* Li2Cu5S5 (space group C2), wavelength: 633, thickness: 10: PBEsol, for the best-conducting or the mean polarisation energy of the lowest plasmon for the best-conducting or the mean polarisation 1.99 eV
* MnTiSiO5 (space group P-1), (210) surface: r2SCAN+U surface energy 0.95 J/m²
* LiIr2SnGe2 (space group P6_3/mmc): r2SCAN shear modulus 63 GPa, Young's modulus 166 GPa
* cubic BAs (space group F-43m): HISS calculated band gap by HISS 2.15 eV, calculated excess of the least direct gap over the band gap by HISS 2.40 eV [observed: band gap 1.81 eV (cubic)]
* RbTlIn2Se4 (space group I422): r2SCAN+rVV10 net moment 0.00 μB per atom
* CsMo2O6 (space group R3m): r2SCAN+rVV10 shear modulus 42 GPa, Young's modulus 111 GPa
* Ge3Te2O12 (space group R-3): r2SCAN volume 14.0 Å³ per atom
* KFe2As2 (space group I4/mmm): r2SCAN calculated least direct gap 0.38 eV
* Ca3YPd4 (space group Im-3m), (211) surface: r2SCAN surface energy 0.91 J/m²
* BeSi3B21As3 (space group P1): r2SCAN+rVV10 energy of formation -0.11 eV per atom
* TiOF2 (space group P4bm): r2SCANh calculated least direct gap 4.58 eV, density 3.05 g/cm³ [observed: TiOF2 (cubic, Pm-3m): density 3.09 g/cm³ (X-ray diffraction)]
* Ti2InN MAX phase, spin-orbit: if heavy: linear response in r2SCAN electron-phonon coupling λ in r2SCAN, with any correction for spin-orbit coupling 0.44
* SrRhGa2Al4 (space group P4/mmm): PBEsol density 4.85 g/cm³, states at Fermi level 0.30 per eV per atom
* pyrite-type PdS2 (space group Pa-3), (100) surface: r2SCAN surface energy 0.24 J/m²
* CaCo2O4 (space group P2/m), (001) face, NM calculation: r2SCAN+rVV10 surface energy 1.41 J/m²
* K2Cu3(SeO3)4 (space group P-1): r2SCAN+U (remark: without scattering by spins) lattice thermal conductivity along a at 300 K by the Boltzmann equation in r2SCAN+U 1.30 W/(m K), lattice thermal conductivity along b at 300 K by the Boltzmann equation in r2SCAN+U 2.53 W/(m K), lattice thermal conductivity along c at 300 K by the Boltzmann equation in r2SCAN+U 0.83 W/(m K), lattice thermal conductivity in its best direction at 300 K by the Boltzmann equation in r2SCAN+U 2.53 W/(m K), mean lattice thermal conductivity with one isotope of each element at 300 K by the Boltzmann equation in r2SCAN+U 1.40 W/(m K)
* Hf3Bi (space group Pm-3n): r2SCAN+rVV10 net moment 0.00 μB per atom
* K2NpO4 (space group I4/mmm): r2SCAN+U energy of formation -2.67 eV per atom [observed: K2NpO4 (phase not stated): formation enthalpy -1784.3 kJ/mol (298.15 K)]
* Ti8Si (space group I4/mmm): r2SCAN, from the optical spectrum plasma energy of the free electrons 2.89 eV
* SrLaY3Ge3O13 (space group P63), temperature: 300: Boltzmann equation in PET-MAD, on a structure that the potential relaxed and DFT didn't mean lattice thermal conductivity at 300 K by the Boltzmann equation in a learned potential 1.62 W/(m K), lattice thermal conductivity in its best direction at 300 K by the Boltzmann equation in a learned potential 2.15 W/(m K), lattice thermal conductivity in its worst direction at 300 K by the Boltzmann equation in a learned potential 1.35 W/(m K), ratio of the best direction's lattice thermal conductivity to the worst's at 300 K by the Boltzmann equation in a learned potential 1.59, mean lattice thermal conductivity with one isotope of each element at 300 K by the Boltzmann equation in a learned potential 1.62 W/(m K), mean width of the phonons, as a share of their frequency, at 300 K by the Boltzmann equation in a learned potential 3.17 %
* Cu2Be13Te14 (space group P3m1): r2SCAN+rVV10 calculated band gap 0.70 eV
* TlGeTe2 (space group P2_1/c): r2SCAN+rVV10 shear modulus 8 GPa, Young's modulus 22 GPa
* AlW2O6 (space group P42/mnm): r2SCAN volume 10.3 Å³ per atom
* Cs2HgCl4 (space group P21212): DD-r2SCANH with spin-orbit coupling calculated band gap 6.07 eV